transition-state theory on r2SCAN on r2SCAN+rVV10 geometries run on densified amorphous SiO2, one Ne atom (remark: not checked against measurements; the glass is a bond-switching model; uncertain by an order of magnitude or more; a real film may be far more permeable) finished: log10 permeability in mol/(m s Pa) at 25 °C (dilute-gas limit, median of 5 cells) = -30.3, log10 permeability in mol/(m s Pa) at 200 °C (dilute-gas limit, median of 5 cells) = -24.3, log10 permeability in mol/(m s Pa) at 400 °C (dilute-gas limit, median of 5 cells) = -21.2, log10 permeability in mol/(m s Pa) at 900 °C (dilute-gas limit, median of 5 cells) = -18.1